Calculations on K2CrSe3 (space group C2/c) with r2SCAN+rVV10 yield a theoretical band gap of 0.1 eV.
With r²SCAN, we obtain for LuYMoFe3 (space group P63mc) a theoretical band gap of 0.0 eV.
With HSE06, we obtain for TiAlLa₄LiO₁₀ (space group Cmc2₁, No. 36) a theoretical band gap of 4.9 eV.
Calculations on LiAl3B6O12(OH)4 (space group R3m) with HSE06 yield a theoretical band gap of 8.8 eV.
Calculations on trigonal LiFeAlH$_6$ (space group P31c) with HSE06 yield a theoretical band gap of 3.5 eV.
Calculations on Ti5Si4 (space group P41212) with r²SCAN yield a theoretical band gap of 0.0 eV.
Calculations on tetragonal In$_2$TeSe$_2$ (space group I4$_1$md) with G0W0 with spin-orbit coupling yield a theoretical band gap of 2.5 eV.
With HSE06, we obtain for monoclinic Zn$_3$Mo$_2$O$_9$ (space group P2$_1$/m) a theoretical band gap of 4.5 eV.
Calculations on CaOs2O6 (space group Pnma) with r2SCANh yield a theoretical band gap of 1.4 eV.
With HSE06, we obtain for monoclinic Fe$_2$O$_3$ (ferric oxide) (space group C2/m) a theoretical band gap of 2.5 eV. Measurements on Fe2O3 (hematite, R-3c) find a band gap of 2.1 eV (n-type).
Calculations on hexagonal SrLa$_2$MnO$_6$ (space group P6$_3$/mmc) with r2SCAN+U yield a theoretical band gap of 2.8 eV.
Calculations on Be2(BO3)(NO3) (space group P21) with r²SCAN yield a theoretical band gap of 4.4 eV.
Calculations on tetragonal Ag$_2$HgZnBr$_4$ (space group I-42m) with r²SCAN yield a theoretical band gap of 1.3 eV.
With HSE06, we obtain for cubic CdCr$_2$Te$_4$ (space group Fd-3m) a theoretical band gap of 0.4 eV.
With r2SCAN+rVV10, we obtain for triclinic HfTiSbSe$_6$ (space group P-1) a theoretical band gap of 0.2 eV.
Calculations on cubic Lu$_3$RhO$_6$ (space group Ia-3) with HSE06 yield a theoretical band gap of 3.0 eV.